Calculated properties

With RPBE//rev-vdW-DF2, we obtain for BH3* + F* → BH2* + HF* on Mo(110) predosed to 10.7 F per nm² (periodic surface cell of 1.12 square nanometres) (remark: the layer has a lower arrangement that the search missed; the layer rearranges into a higher form than its reference, and a lower one may exist) a transition-state energy relative to that on the clean surface, both referenced to the gas phase of 0.82 eV.
Calculations on the reaction of adsorbed H2 with adsorbed Cl to give adsorbed HCl and adsorbed H on Ru(0001) pre-covered with 6.9 Cl atoms per nm² (periodic surface cell of 1.02 square nanometres) with rev-vdW-DF2 (remark: this method missed its lab check on clean surfaces' barriers; it binds differently on the clean surface; the clean surface's value is doubtful) yield a transition-state energy relative to that on the clean surface, both referenced to the gas phase of 1.14 eV.
With rev-vdW-DF2, we obtain for the reaction HCOOH* → CHOH* + O* on Rh(211) precovered with 1.7 hfac per nm² (1.78 nm² cell, hfac: hexafluoroacetylacetonate) (remark: this method missed its lab check on clean surfaces' barriers; the search may have missed a lower arrangement of the layer; the clean surface's cell may differ in width) a transition-state energy relative to that on the clean surface, both referenced to the gas phase of 0.08 eV.
Calculations on the reaction OH* → H* + O* on Si-terminated tetragonal MoSi2(112) precovered with 14.5 O per nm² (periodic surface cell of 1.24 square nanometres) with RPBE//rev-vdW-DF2 (remark: the layer has a lower arrangement that the search missed; the surface itself rearranges; counts from the reactant's rearranged layer; the top may be too high, as its layer is in a higher form than the reactant's; may include a further rebuilding of the surface) yield a transition-state energy relative to that on the clean surface, both referenced to the gas phase of 0.22 eV.
Calculations on HCHO* → CH2* + O* on Ir(111) already carrying 13.6 × 10¹⁴ F adatoms/cm² (periodic surface cell of 1.03 square nanometres) with rev-vdW-DF2 (remark: this method missed its lab check on clean surfaces' barriers; the barrier may be too high, as the path starts above the reactants' lowest state; the clean surface's value is doubtful) yield a transition-state energy relative to that on the clean surface, both referenced to the gas phase of -0.10 eV.